NbVN2 in P-6m2; DFT-r2SCAN (remark: doubtful: it includes the strain energy of another functional's geometry); energy relative to the P-6 order 8.486 meV/atom